{"compound": "LuGe7Te2", "space_group": "P-3m1", "method": "r2SCAN meta-GGA", "enthalpy of formation [eV per atom]": -0.34}
{"compound": "ZrMnGe", "space_group": "Pnma", "system": "transition: Néel", "method": "r2SCAN meta-GGA", "magnetic disordering energy [meV per spin]": 137, "fraction of the local moment magnitude retained in the spin-disordered state [%]": 99, "pressure change on spin disordering [GPa]": 0.5}